First-principles data

r²SCAN run on BiRuO4 (space group Pna21, no. 33) finished: shear modulus = 65 GPa, Young's modulus = 161 GPa
r2SCAN+U run on barium manganate(V) (Ba3Mn2O8) (space group R-3m, no. 166) finished: shear modulus = 35 GPa, Young's modulus = 91 GPa
r2SCAN+rVV10 run on HgZnS2 (space group I-42d, no. 122) finished: shear modulus = 23 GPa, Young's modulus = 62 GPa
r2SCAN+U run on Cr2V2O7 (space group P-1) finished: shear modulus = 106 GPa, Young's modulus = 273 GPa
GGA-PBEsol run on Cr3Al3C (space group Fd-3m, no. 227) finished: shear modulus = 121 GPa, Young's modulus = 300 GPa
r²SCAN run on Cu2InGaS4 (space group I-42m, no. 121) finished: shear modulus = 32 GPa, Young's modulus = 86 GPa
r²SCAN run on rocksaline MgWN2 finished: shear modulus = 214 GPa, Young's modulus = 512 GPa
r²SCAN run on ThNbB4 (space group Cmmm, no. 65) finished: shear modulus = 173 GPa, Young's modulus = 407 GPa
r²SCAN run on Co6Be7Al3 (space group P4/mmm, no. 123) finished: shear modulus = 134 GPa, Young's modulus = 324 GPa
r2SCAN+rVV10 run on Zn2SnSb2Te (space group P3m1, no. 156) finished: shear modulus = 24 GPa, Young's modulus = 63 GPa
r²SCAN run on CrRu4Ga2Al (space group I4/mmm, no. 139) finished: shear modulus = 105 GPa, Young's modulus = 271 GPa
r²SCAN run on Hf2VRu3 (space group P-3m1, no. 164) finished: shear modulus = 97 GPa, Young's modulus = 252 GPa
r²SCAN run on CuFeVO5 (space group Pnma, no. 62) finished: shear modulus = 42 GPa, Young's modulus = 113 GPa
r²SCAN run on HfVPd6 (space group Fm-3m) finished: shear modulus = 89 GPa, Young's modulus = 231 GPa
r²SCAN run on Mg2NbN3 (space group Ama2) finished: shear modulus = 43 GPa, Young's modulus = 113 GPa
r²SCAN run on Li9Ca2AlNF13 (space group I4/mmm) finished: shear modulus = 56 GPa, Young's modulus = 139 GPa
r²SCAN run on BiCu3O6 (space group Cmmm, no. 65) finished: shear modulus = 61 GPa, Young's modulus = 163 GPa
r²SCAN run on Ba2Fe3PdGe4 (space group P42/mcm, no. 132) finished: shear modulus = 32 GPa, Young's modulus = 79 GPa
r²SCAN run on LiMnTe2 (space group P-3m1) finished: shear modulus = 15 GPa, Young's modulus = 38 GPa
r²SCAN run on Co2NiCuBe3 (space group I4mm) finished: shear modulus = 97 GPa, Young's modulus = 245 GPa
r²SCAN run on Mn3IrCu4 (space group R-3m, no. 166) finished: shear modulus = 72 GPa, Young's modulus = 185 GPa
r²SCAN run on Mn5Pd4Ga3 (space group P4/mmm) finished: shear modulus = 56 GPa, Young's modulus = 145 GPa
r2SCAN+U+rVV10 run on MoNBr2 (space group Ama2, no. 40) finished: shear modulus = 22 GPa, Young's modulus = 53 GPa
r2SCAN+U run on SrBiFe3O7 (space group P21, no. 4) finished: shear modulus = 28 GPa, Young's modulus = 75 GPa
r2SCAN+rVV10 run on Ba6Ca3SiSb2N2 (space group P-3m1, no. 164) finished: shear modulus = 20 GPa, Young's modulus = 50 GPa
r²SCAN run on Tl3GaSb4 (space group P-43m) finished: shear modulus = 20 GPa, Young's modulus = 51 GPa
r2SCAN+rVV10 run on Sr2HfS4 (space group P21/c, no. 14) finished: shear modulus = 21 GPa, Young's modulus = 56 GPa
r²SCAN run on LiSiBO4 (space group Pc, no. 7) finished: shear modulus = 78 GPa, Young's modulus = 186 GPa
r²SCAN run on Cs2MnH9 (space group P63/mmc, no. 194) finished: shear modulus = 7 GPa, Young's modulus = 19 GPa
r²SCAN run on YThFe2Rh2GeSi3 (space group P4mm, no. 99) finished: shear modulus = 78 GPa, Young's modulus = 198 GPa
r²SCAN run on Ru3O8 (space group P21/c, no. 14) finished: shear modulus = 98 GPa, Young's modulus = 238 GPa
r²SCAN run on ScHfMnBe (space group F-43m, no. 216) finished: shear modulus = 28 GPa, Young's modulus = 75 GPa